Task: estimate the DFT (PBEsol) result for a vanadium substitutional on U in potassium uranate in No. 139 (11.1% V-doped).
Answer: cell parameter a 4.334 Å, cell length c 13.04 Å, mean dopant-site bond length (CN = 6) 2.084 Å and volume change per atom -0.273 %

Q: What does PET-OMAD-S (machine-learned potential) give for Au₄HgZn₃Zr₈ in No. 71?
A: The formation energy per atom is -0.4 eV per atom.

Q: What does PET-MAD-S 1.6 (machine-learned potential) give for Ca4N2BrI in R-3m (remark: without LO-TO splitting)?
A: The highest phonon wavenumber at q = 0 (without LO–TO splitting) is 493 cm⁻¹.

Task: estimate the r2SCAN meta-GGA result for a Li substitutional on Ag in AgIn in No. 191 (site fraction 1/18).
Answer: electronic density of states near the Fermi level (within about 0.4 eV) 0.342 states/eV per atom